First-principles data

PrBiSe2Cl2 (P4mm) by PBE+D3(BJ) => cell volume per atom 24 Å³ per atom
WMoS4, sheet by DFT-PBEsol => EA 4.2 eV